formula, space group, case, theory, result
wurtzite AlN, P63mc, "Si on Al's site next to Ti on Al's site, charge +1, spin 1/2, about C1 symmetry, nucleus: Al with 4 N at 1.88 to 1.89 Å, 3.13 Å from the atom with the most spin", HSE06, ²⁷Al CQ -1.78 MHz; EFG asymmetry (Vxx − Vyy)/Vzz 0.60; integrated spin magnetization in the atom's Voronoi volume 0.004 electrons; l = 0 projected spin population in the atom's PAW sphere 0.001 electrons; p-orbital spin population in the atom's PAW sphere 0.001 electrons
alpha-alumina, "R-3c, no. 167", "Ta_i defect, charge 0, spin 1/2, about C1 symmetry, nucleus: Al with 5 O at 1.78 to 2.06 Å, 2.31 Å from the atom with the most spin", HSE06, ²⁷Al CQ -11.9 MHz; EFG asymmetry (Vxx − Vyy)/Vzz 0.57; integrated spin magnetization in the atom's Voronoi volume 0.014 electrons; l = 0 projected spin population in the atom's PAW sphere -0.002 electrons; d contribution to the site's PAW-sphere spin magnetisation 0.003 electrons